DFT results

Crystal	Symmetry	Case	Theory	Remark	ε(0)	experimental value
rhombohedral BiCl<sub>6</sub>In<sub>2</sub>Rb	R3, rhombohedral	-	DFT-PBEsol	-	14.2	-
rhombohedral ordered Mg<sub>0.4</sub>Cd<sub>0.6</sub>S	R-3m, rhombohedral	-	DFT-r2SCAN	-	22.3	-
rhombohedral Br<sub>6</sub>MgSn	R-3, rhombohedral	+3% biaxial strain in the (0001) plane, other dimensions held	DFT-PBEsol	doubtful	13.2	-
orthorhombic FLuS	Cmcm, orthorhombic	-	DFT-r2SCAN	-	24.3	-
monoclinic InLaRb<sub>2</sub>S<sub>4</sub>	P2/m, monoclinic	-	DFT-PBEsol	doubtful	16.3	-
trigonal PdS<sub>8</sub>SrV<sub>2</sub>	P-3, trigonal	-	DFT-PBEsol	doubtful	29.1	-
trigonal CsF<sub>6</sub>KZr	P312, trigonal	-	DFT-PBEsol	-	6.3	-
monoclinic AcRb<sub>2</sub>Te<sub>4</sub>Y	P2/m, monoclinic	-	DFT-PBEsol	-	13.1	-
tetragonal AlNbO<sub>4</sub>	I-4m2, tetragonal	started as Imm2	r²SCAN+D3(BJ)	-	21.4	AlNbO4 (C2/m): static permittivity 12 (ceramic, at microwave frequency)
Rb2PdS2	Immm	-	DFT-PBEsol	-	9.3	-
triclinic HNa<sub>2</sub>PS<sub>4</sub>	P1, triclinic	-	DFT-PBEsol	-	7.2	-
trigonal BiLaO<sub>6</sub>Pt	P312, trigonal	-	DFT (LDA)	-	15.2	-